Calculated properties

Within PBEsol, the band of the rock of CH2 bonded to Al and C (mixed with the Al-O stretch of OH bonded to Al and Hf; bend of OH bonded to Al and Hf; the higher in wavenumber of 2 such; one mode per cell) at the reacting site after the step O-H* + AlEt3 → O-AlEt2* + C2H6 on hydroxylated ($\bar{1}$11) face of monoclinic-phase HfO$_2$ with singly coordinated OH at 2.3 nm⁻² and bridging OH at 2.3 nm⁻² (simulation cell of 1.3 nm²) (remark: not checked against measurements; the product may have lower forms) is found to have an integrated IR absorption intensity per cell, polarised along the surface normal of 36 km/mol. An O atom (bonded to 4 Zn; 3.23 Å from the defect) at an O vacancy with one H 3.6 Å away (charge -1; as H on metal; the missing O was bonded to 1 In, 2 Ga and 1 Zn; the metals nearest to the vacant site are Ga at 1.3 Å, In at 1.7 Å, Zn at 2.7 Å, Ga at 3.1 Å and Zn at 3.3 Å) in amorphous In-Ga-Zn-O (In:Ga:Zn = 2:1:3) was studied in r2SCAN (remark: not checked against measurements; a learned potential made the glass; metals trap two of the electrons, and in HSE06 such forms are almost never as stable as charge +1; without the cell's charged background, about 0.2 eV higher per unit of positive charge; with the core hole its sign may differ), where its O 1s binding energy shift in the initial-state approximation, relative to the O mean in the pristine film equals -0.06 eV and its O 1s binding energy shift in the initial-state approximation, relative to the same atom without the defect equals -0.04 eV. The etch step (*Ge)GeCl3 + HCl(g) → *GeH + GeCl4(g) (HCl breaking the last Ge-Ge back bond) on hydrogen-terminated germanium (111) with one Ge-H bond per top-layer atom (in-plane cell area of 1.25 nm²) was studied in rev-vdW-DF2//r2SCAN+rVV10 (remark: r2SCAN+rVV10 missed its lab check on barriers), where its ΔE‡ relative to the adsorbed reactants equals 2.10 eV, its ΔE$_{TS}$ vs. isolated reactants equals 1.85 eV, its E$_a$,rev (from adsorbed products) equals 1.56 eV and its ΔE$_{overall}$ (maximum of later-state minus earlier-state energy, incl. desorption) equals 2.10 eV. Pt substituting for Al in wurtzite AlN in P6$_3$mc (total spin moment of 2 μB in the -1 charge state and 1 μB in the -2 charge state) was studied in r2SCAN (remark: from an extrapolated curve; such barriers missed their lab check, and real ones can be far lower), where its classical thermal barrier for electron capture from the 1D configuration-coordinate model, starting charge state -1 equals 0.92 eV and its height of the crossing point above the initial-state minimum in the configuration coordinate diagram, hole capture at q = -2 equals 2.21 eV. Within ωB97X-D3(BJ), the initial complex formed between MoF$_5$ and SiF$_2$ in the gas phase en route to the insertion product Mo(SiF$_3$)F$_4$ (S = 1/2) is found to have a length of the Mo–F bond that is cleaved in the reaction of 2.08 angstrom, a Mo-F MBO (bond broken on reaction) of 0.40, a d(Mo–Si) for the bond formed by the reaction of 3.11 angstrom, a MBO(Mo–Si) for the bond formed during the reaction of 0.06, a d(Si–F) for the bond formed by the reaction of 1.88 angstrom and a MBO(Si–F) for the bond formed during the reaction of 0.53. Si–O bond cleavage in Si(OH)$_3$-OSi(OH)$_3$ (a cluster model of SiO$_2$) by HF in aqueous solution (A-type (associative) path, +1 explicit H2O, 1 M etchant) was studied in DLPNO-CCSD(T)/CBS//B3LYP-D4 plus ωB97M-V/SMD solvation (remark: this method missed its lab check), where its ΔG‡ at 25 °C (maximum rise in G from the reactants or any prior minimum) equals 77.7 kJ mol⁻¹ and its log₁₀(k$_{TST}$/s⁻¹) per bond (25 °C, [etchant] = 1 M) equals -0.8. An O atom (bonded to 4 In; 2.57 Å from the defect) at interstitial H (charge +1; as a hydroxyl; nearest metals In at 2.5 Å, In at 2.7 Å, In at 2.7 Å, In at 2.8 Å and In at 2.9 Å) in amorphous In-Ga-O with In:Ga = 2:1 was studied in LAK on r2SCAN geometries (remark: such values missed their lab check; a learned potential made the glass), where its NQCC C_Q for ¹⁷O equals 1.53 MHz. Within r2SCAN, an O atom (bonded to 1 In and 2 Zn at 1.90 to 2.13 Å) in amorphous In-Zn oxide (In:Zn = 2:1) (defect-free, quenched sample 3) (remark: such values missed their lab check; a learned potential made the glass) is found to have a NQCC C_Q for ¹⁷O of 4.26 MHz and an EFG tensor asymmetry of 0.75. A surface O atom (bonded to 3 W, and to Al of the adsorbate; 0.2 Å above the adsorbate-free surface's top heavy atom; one of 2 alike) beside the adsorbed product of the step AlMe3 → AlMe2* + Me* on p(2×1)-O/W(110) (0.5 ML, threefold hollow) (coverage = 0.88/nm2) was studied in PBEsol ΔSCF on r2SCAN+rVV10 geometries (remark: its lab check passed, but had no case like this; the product may have lower forms), where its O 1s BE (vs. E$_F$, one-point calibration to experiment) equals 531.29 eV. Within rev-vdW-DF2, cleavage of CO$_2$* into CO* and O* on Mo(321) with 9.0 CO per nm² preadsorbed (A = 1.11 nm²) (remark: this method missed its lab check on clean surfaces' barriers; the layer has a lower arrangement that the search missed; the barrier may be far too high, as the path may not begin at the reactant's lowest pose; the layer rearranges into a higher form than its reference, and a lower one may exist; the search may have missed a lower arrangement of the layer) is found to have a ΔE$_{TS}$ relative to the clean surface (gas-phase reference for both) of 1.23 eV. Within HSE06, He diffusing interstitially in rutile GeO$_2$ in P4$_2$/mnm (path: the lowest for long-range travel along one line, charge 0) (remark: not checked against measurements) is found to have a migration barrier E$_m$ of 0.15 eV, an activation volume for migration (positive when the barrier increases with pressure) of 0.5 Å³, a dE_m/dε for in-plane biaxial strain, (001) plane (ε > 0 in tension) of -19 meV/% and a strain coefficient of the migration energy under uniaxial tension along [100] of -5 meV/%. A complex of Li substituting for Ga and a H interstitial in wurtzite GaN in P6$_3$mc (charge 0, spin 1/2, about Cs symmetry, nucleus: Ga with 4 N at 1.94 to 1.95 Å, 4.76 Å from the atom with the most spin, mean of 2 alike) was studied in r2SCAN on HSE06 geometries (remark: the isotropic part lacks core polarization; in a test radical the isotropic part was over 25% off the all-electron value), where its isotropic hf interaction constant a of ⁶⁹Ga equals -11.0 MHz and its ⁶⁹Ga anisotropic hyperfine parameter b (A∥ = a + 2b) equals 2.18 MHz. Within DD-RSH-CAM, an As interstitial in tetragonal Zn$_2$SnO$_4$ in P4$_1$22 (remark: a lower state may be missing; this method missed its lab check) is found to have a lowest stable defect charge state of 0.00 e. Within r2SCAN ΔSCF, an O atom (of a hydroxyl; neighbours Ga at 1.91 Å (which has 4 O), Zn at 2.00 Å (4 O), In at 2.47 Å (7 O); H at 0.981 Å; 0.98 Å from the defect) at interstitial H (charge -1; as a hydroxyl; nearest metals Ga at 2.2 Å, Zn at 2.3 Å, In at 2.4 Å, In at 3.0 Å and In at 3.0 Å) in amorphous In-Ga-Zn-O (In:Ga:Zn = 2:1:1) (remark: a learned potential made the glass; it may ionize in a larger cell; metals trap two of the electrons, and in HSE06 such forms are almost never as stable as charge +1; without the cell's charged background, about 0.2 eV higher per unit of positive charge) is found to have an oxygen 1s core-level binding energy minus its mean value in the film without defects of 1.33 eV. The band of the antisymmetric deformation of CH3 bonded to C (6 modes per cell) at the reacting site after the step O-H* + Si(OEt)4 → O-Si(OEt)3* + EtOH on a-InGaZnO$_4$ (6.9 OH/nm²) (simulation cell of 1.2 nm²) was studied in PBEsol (remark: not checked against measurements; one small patch, and a learned potential made the glass; the product may have lower forms; rough, from few k-points), where its infrared band strength per cell, summed over the two in-plane axes equals 26 km/mol. Within HSE06, Pd on Si's site in beta-Si3N4 in P63/m (charge -3, spin 1/2, about C1 symmetry, nucleus: Si with 4 N at 1.65 to 1.77 Å, 3.22 Å from the atom with the most spin) (remark: the isotropic part lacks core polarization) is found to have an A$_{iso}$(²⁹Si) of 7.50 MHz and an anisotropic ²⁹Si hyperfine constant b (A∥ = a + 2b) of -1.07 MHz. a wurtzite-phase Al$_{0.67}$Sc$_{0.33}$N(0001) layer between two platinum (111) contacts held at the same potential (8 cation planes thick, ordered alloy with zigzag chains of the rarer cation, fcc Pt strained to fit the film, single domain, with 1/3 O added for each outermost cation at its top interface, polarized away from the top interface) was studied in PBEsol with a finer k-mesh on r2SCAN+rVV10 geometries (remark: the same calculation in HSE06 missed its lab check; an interface reacted), where its electron barrier Φ$_e$ at the interface with negative bound polarization charge equals 1.26 eV, its n-type SBH (polarization into the interface) equals 1.89 eV, its φ$_{Bp}$ at the interface where P points from the electrode into the film equals 1.67 eV and its hole injection barrier at the electrode to which the polarization points equals 1.04 eV. Within r2SCAN on r2SCAN+rVV10 geometries, the reaction Na-O + H2 → Na-H + H-O of one molecule with one Na-O bond in amorphous Na2Si2O5 (at one 2.23 Å bond picked as typical, with the attacked Na bonded to 5 O, and the leaving O to 1 Si and 3 Na at angles of 97°, 97° and 134° to the bond) (remark: not checked against measurements; a learned potential made the glass; the search is unsure in glasses with a metal) is found to have an energy of the pre-reaction complex relative to the gas-phase molecule and the bare glass of -0.07 eV. An O atom (bonded to 3 In; to 3 In and 1 Zn without the defect; 3.51 Å from the defect) at an O vacancy holding one H (charge +1; as H on metal; the missing O was bonded to 2 Ga and 1 Zn; nearest metals Ga at 1.7 Å, Zn at 2.2 Å, Ga at 2.9 Å, Ga at 3.0 Å and Zn at 3.3 Å) in amorphous In-Ga-Zn-O (In:Ga:Zn = 1:2:1) was studied in r2SCAN (remark: such values missed their lab check; a learned potential made the glass; includes a lasting rearrangement of the glass), where its NQCC C_Q for ¹⁷O equals 4.06 MHz and its EFG tensor asymmetry equals 0.37. Within PBEsol on HSE06 geometries, a complex of Ca substituting for Ga and a H interstitial in beta-Ga$_2$O$_3$ in C2/m (charge +1, spin 1/2, on the Ga site with 6 O at a mean 2.00 Å, about C1 symmetry, nucleus: H with 1 O at 1.00 Å, part of the defect, 4.24 Å from the atom with the most spin) is found to have a ¹H Fermi contact coupling of 0.00 MHz, a T(¹H) (A∥ = A$_{iso}$ + 2T) of 0.62 MHz and a local spin population from Voronoi analysis of 0.000 electrons. the reaction ZrI4* + Al* → ZrI3* + AlI* on Al-terminated D023-ZrAl3(110) was studied in harmonic transition-state theory on rev-vdW-DF2 (remark: this method missed its lab check on barriers; the saddle is only one stage's, and another may be higher; DFT didn't follow the whole path), where its log10 k$_{fwd}$ (s⁻¹ per site, unit coverages) at 200 °C equals 5.9, its log10 k$_{fwd}$ (s⁻¹ per site, unit coverages) at 300 °C equals 7.1, its log10 k$_{fwd}$ (s⁻¹ per site, unit coverages) at 400 °C equals 8.0 and its log10 of the reverse rate coefficient in s⁻¹ per surface site at 300 °C, for unit coverages of the reacting species equals 11.0. The etch step CH3F(g) → CH3 (on 3 Ti) + F (on 3 Ti) (CH3F breaking its C-F bond) on bare Ti-terminated TiN(111) (cell area 0.93 nm²) was studied in transition-state theory on RPBE//r2SCAN+rVV10 (remark: not checked against measurements; its electronic state is in doubt; r2SCAN+rVV10's magnetism here may be an artefact), where its log10 of the rate per vacant site in s⁻¹ for barrier crossing from the gas phase, 1 Torr and 600 °C equals 1.3. SiH$_2$CH$_3$ on a NiSi(010) surface terminated by both Ni and Si atoms (indexed with b < a < c) was studied in RPBE//rev-vdW-DF2 (remark: the same calculation in rev-vdW-DF2 missed its lab check; a bond is so stretched that an adsorbate may be little more than its pieces; some starts fell apart, so it may be short-lived), where its E$_f$ [CH$_4$(g)/SiH$_4$(g)/H$_2$(g) reference] equals -0.20 eV. Sc substituting for Zn in cubic ordered Mg$_{0.125}$Zn$_{0.875}$Se in F$\bar{4}$3m (alloy with ordered site occupancy, 4b crystallographic site with 4 adjacent selenium atoms, 2.47 Å away on average) was studied in r2SCAN, where its Q$_{Bader}$(Sc), q = +1 equals 1.79 e.